Pb4Zr2Sb2O13 [Imm2] by PBE0@PBE → calculated E_gap 3.2 eV
GdLuO₃ [P3m1], on the lattice of LaLuO3 by HSE06 hybrid DFT → calculated E_gap 5.0 eV
LiCd₂ [P6/mmm], on the lattice of LiAg2 by PBE+D3(BJ) → calculated E_gap 0.0 eV
InYAl4N6 [P3m1] by HSE06@PBE → calculated E_gap 2.7 eV
TaTiIr2 [P4/mmm] by r2SCAN meta-GGA → calculated E_gap 0.0 eV
arsenic (As), two-dimensional structure by PBE+D4 → calculated E_gap 0.3 eV
ReSTe [F4̄3m] by DFT (PBE) (remark: doubtful: the gap is so narrow that the bands may be crossed or inverted) → calculated E_gap 0.1 eV
Ga₃PAs₂ [Cc] by GW (G0W0@PBE) → calculated E_gap 1.7 eV
hexagonal gadolinia, -3% uniaxial strain along [11-20], other dimensions held by DFT (PBEsol) → calculated E_gap 3.1 eV; vs lab value: unstrained Gd2O3 (bixbyite, Ia-3): band gap = 5.3 eV
NaLiAg₂In₄S₈ [C2], +3% biaxial strain in the (001) plane by HSE06@PBE → calculated E_gap 2.1 eV
MnSnSe3 [R3], -1% uniaxial strain along [0001] by HSE06 hybrid DFT → calculated E_gap 0.0 eV
HfZrNi₂Si₄ [Pm], +1.5% biaxial strain in the (001) plane, other dimensions held by DFT-LDA → calculated E_gap 0.0 eV